DFT results

| compound | case | method | remark | C 1s core-level shift with respect to C bound to H, 2 C and Mg in gas-phase magnesocene [eV] |
|---|---|---|---|---|
| bare α-Al2O3(0001) | C atom (bonded to H and 2 C; one of 5 alike) of intact adsorbed MgCp2, coverage 0.73 per nm² | PBEsol ΔSCF on r2SCAN+rVV10 geometries | not checked against measurements; partly dissociated, with a bond stretched by over 18% | -1.06 |